Calculated properties

| compound | system | method | remark | result |
|---|---|---|---|---|
| COS on an a-SiO₂ surface with an OH density of 4.1 nm⁻² | coverage 0.69 per nm², intact | rev-vdW-DF2//r²SCAN+rVV10 | the same calculation in r2SCAN+rVV10 missed its lab check; one small patch, and a learned potential made the glass; the surface is metastable, as it has a lower form | E_ads (negative for stable adsorption) -0.44 eV |
| low-density amorphous structure of InGaZnO₄ at 5.53 grams per cubic centimetre | In atom (with a share of the trapped electrons; neighbours O at 2.06 and 2.14 Å; nearest metal Zn at 2.56 Å; 2.48 Å from the defect) at an O vacancy holding one H (charge -1; as H on metal; the missing O was bonded to 2 In and 1 Ga; nearest metals Ga at 2.0 Å, In at 2.6 Å, In at 2.9 Å, Ga at 2.9 Å and Zn at 3.3 Å) | HSE06 ΔSCF on r²SCAN geometries | not checked against measurements; a learned potential made the glass; metals trap two of the electrons, and in HSE06 such forms are almost never as stable as charge +1; without the cell's charged background, about 0.2 eV higher per unit of positive charge | In 3d core-level binding energy shift relative to the In average in the defect-free film -0.28 eV |